monoclinic HfO2 (space group P21/c), Se on O's site, charge 0, on the O site with 3 Hf at 2.04 to 2.14 Å by r2SCAN => average Bader charge of 2 Hf atoms 2.4 Å from the defect center 2.51 e, Bader charge on a single Hf atom at 2.6 Å from the defect centre 2.57 e, Bader charge on a single O atom at 2.7 Å from the defect centre -1.30 e, q_Bader(O) at 2.8 Å from the defect centre (mean of 2 atoms, lower-valued of 2 distinct sets there) -1.35 e, O QTAIM charge (single atom, 2.8 Å from the defect centre, higher-valued of 2 site types there) -1.30 e, average Bader charge of 3 O atoms 2.9 Å from the defect center -1.33 e